Simulation summary

amorphous Ga2O3, metal with a share of the trapped electrons at interstitial H (charge -1; with two electrons trapped on metals) | HSE06 ΔSCF on r2SCAN geometries (remark: not checked against measurements; a learned potential made the glass; most sites include a lasting rearrangement of the glass; most sites are probably less stable than at charge +1) | 1-standard-deviation spread of the Ga 2p XPS chemical shift over the 29 sites at which that atom is gallium: 0.30 eV
non-crystalline In–Ga–Zn oxide with [In]:[Ga]:[Zn] = 1:3:2, nearest metal to an H on metal at an O vacancy holding two H (charge +2) | r2SCAN ΔSCF (remark: not checked against measurements; a learned potential made the glass; some sites include a lasting rearrangement of the glass) | 1-standard-deviation spread of the Ga 2p XPS chemical shift over the 6 sites at which that atom is gallium: 0.45 eV
indium gallium oxide (amorphous, 1 In per 5 Ga), metal atom (of those within 4 Å) whose 1s level changes most at interstitial H (charge +1) | r2SCAN ΔSCF (remark: not checked against measurements; a learned potential made the glass; some sites include a lasting rearrangement of the glass) | 1-standard-deviation spread of the Ga 2p XPS chemical shift over the 7 sites at which that atom is gallium: 0.29 eV
melt-quenched amorphous InGaZnO4 (quench rate 270 K/ps), nearest metal to an H on metal at an O vacancy holding one H (charge +1) | HSE06 ΔSCF on r2SCAN geometries (remark: not checked against measurements; a learned potential made the glass; some sites include a lasting rearrangement of the glass) | 1-standard-deviation spread of the Ga 2p XPS chemical shift over the 14 sites at which that atom is gallium: 0.42 eV | 1-standard-deviation spread of the Zn 2p XPS chemical shift over the 8 sites at which that atom is zinc: 0.38 eV
gallium zinc oxide (amorphous, 1 Ga per 2 Zn), nearest metal to an H on metal at an O vacancy holding one H (charge +1) | LAK ΔSCF on r2SCAN geometries (remark: not checked against measurements; a learned potential made the glass; some sites include a lasting rearrangement of the glass) | 1-standard-deviation spread of the Ga 2p XPS chemical shift over the 4 sites at which that atom is gallium: 0.15 eV
non-crystalline In–Ga–Zn oxide with [In]:[Ga]:[Zn] = 2:1:1, nearest metal to an H on metal at an O vacancy holding one H (charge -1; with two electrons trapped on metals) | r2SCAN ΔSCF (remark: not checked against measurements; a learned potential made the glass; most sites may ionize in a larger cell; some sites aren't minima in HSE06; some sites include a lasting rearrangement of the glass; most sites are probably less stable than at charge +1) | 1-standard-deviation spread of the Ga 2p XPS chemical shift over the 6 sites at which that atom is gallium: 0.33 eV
non-crystalline In–Ga–Zn oxide with [In]:[Ga]:[Zn] = 3:2:1, metal atom (of those within 4 Å) whose 1s level changes most at interstitial H (charge +1) | HSE06 ΔSCF on r2SCAN geometries (remark: not checked against measurements; a learned potential made the glass) | 1-standard-deviation spread of the Ga 2p XPS chemical shift over the 4 sites at which that atom is gallium: 0.36 eV
amorphous Ga-Zn oxide (Ga:Zn = 1:1), metal with a share of the trapped electrons at an O vacancy holding one H (charge -1; with two electrons trapped on metals) | r2SCAN ΔSCF (remark: not checked against measurements; a learned potential made the glass; most sites are probably less stable than at charge +1) | 1-standard-deviation spread of the Ga 2p XPS chemical shift over the 8 sites at which that atom is gallium: 0.28 eV | 1-standard-deviation spread of the Zn 2p XPS chemical shift over the 4 sites at which that atom is zinc: 0.38 eV
non-crystalline In–Ga–Zn oxide with [In]:[Ga]:[Zn] = 1:1:4, nearest metal to an H on metal at an O vacancy holding one H (charge +1) | LAK ΔSCF on r2SCAN geometries (remark: not checked against measurements; a learned potential made the glass; some sites include a lasting rearrangement of the glass) | 1-standard-deviation spread of the Ga 2p XPS chemical shift over the 5 sites at which that atom is gallium: 0.20 eV | 1-standard-deviation spread of the Zn 2p XPS chemical shift over the 6 sites at which that atom is zinc: 0.17 eV
non-crystalline In–Ga–Zn oxide with [In]:[Ga]:[Zn] = 3:1:2, nearest metal to an H on metal at interstitial H (charge -1) | LAK ΔSCF on r2SCAN geometries (remark: not checked against measurements; a learned potential made the glass; some sites aren't minima in HSE06; some sites include a lasting rearrangement of the glass; most sites probably have a lower form) | 1-standard-deviation spread of the Ga 2p XPS chemical shift over the 4 sites at which that atom is gallium: 0.22 eV | 1-standard-deviation spread of the Zn 2p XPS chemical shift over the 10 sites at which that atom is zinc: 0.26 eV
amorphous In-Ga-Zn oxide (In:Ga:Zn = 1:2:1), metal with a share of the trapped electrons at an O vacancy holding one H (charge -1; with two electrons trapped on metals) | LAK ΔSCF on r2SCAN geometries (remark: not checked against measurements; a learned potential made the glass; some sites may ionize in a larger cell; some sites aren't minima in HSE06; some sites include a lasting rearrangement of the glass; most sites are probably less stable than at charge +1) | 1-standard-deviation spread of the Ga 2p XPS chemical shift over the 8 sites at which that atom is gallium: 0.27 eV | 1-standard-deviation spread of the In 3d XPS chemical shift over the 11 sites at which that atom is indium: 0.18 eV
amorphous In-Ga-Zn oxide (In:Ga:Zn = 4:1:1), metal with a share of the trapped electrons at an O vacancy holding one H (charge -1; with two electrons trapped on metals) | HSE06 ΔSCF on r2SCAN geometries (remark: not checked against measurements; a learned potential made the glass; some sites may ionize in a larger cell; some sites aren't minima in HSE06; some sites include a lasting rearrangement of the glass; most sites are probably less stable than at charge +1) | 1-standard-deviation spread of the Ga 2p XPS chemical shift over the 4 sites at which that atom is gallium: 0.27 eV